Calculated properties

orthorhombic Fe8Zn5B4 in Cmmm | DFT-PBE | net moment: 0.51 μB/atom
rhombohedral Mo2CrN3 in R-3 | DFT-PBE | net moment: 0.15 μB/atom
orthorhombic HfTiV2O8 in C222 | rSCAN | net moment: 0.17 μB/atom
BaSrHfRuO6 in F-43m | DFT-PBE | net moment: 0.20 μB/atom
trigonal YbMn2SbBi in P3m1, uniaxially strained by +1.6% along [0001], zero transverse strain | DFT-PBEsol (remark: 4f moments left out) | net moment: 0.00 μB/atom
orthorhombic Fe3Co2Pt in Imma | DFT-PBE | net moment: 2.03 μB/atom
trigonal LuGdO3 in P3m1, in the unit cell of LaGdO3 | DFT-PBEsol | net moment: 1.40 μB/atom
cubic MnCoS in P-43m | revPBE | net moment: 1.17 μB/atom
tetragonal Re3Mn3In2C2 in P4mm | DFT-PBE (remark: not the ground state) | net moment: 0.70 μB/atom
tetragonal GdVO4 in I4_1/amd, (110) biaxial strain, ε = +2% | DFT-PBE | net moment: 1.17 μB/atom
Cs2MoNaF6 in Fm-3m | DFT-PBE | net moment: 0.30 μB/atom
Ti2Pb3C3Sn2 in R3m | DFT-PBEsol | net moment: 0.22 μB/atom
CeAg2Ga2 in I4/mmm, on the lattice of CeIr2Ga2 | DFT-PBEsol | net moment: 0.07 μB/atom
Mg4Cr2O7 in Cmce | PBE+U | net moment: 0.00 μB/atom
cubic BaSrRu2O6 in Fm-3m | DFT (LDA) | net moment: 0.19 μB/atom
tetragonal Sr2ZrVO6 in P4/mmm, biaxially strained by +4.5% in the (001) plane, cell otherwise fixed | DFT-HSE06 | net moment: 0.10 μB/atom